Simulation summary

formula	case	theory	remark	Mo 3d5/2 binding energy (referenced to the Fermi level, calibrated to one measured line) [eV]	Mo 3d5/2 binding energy shift relative to the substrate peak [eV]
bare Mo(110)	surface Mo atom (bonded to H and 10 Mo; level with the adsorbate-free surface's top heavy atom; one of 2 alike) beside reacted H2O (split into OH (on Mo) and H (on Mo)), coverage 0.89 per nm²	PBEsol ΔSCF on r2SCAN+rVV10 geometries	other products may be lower	227.65	-0.25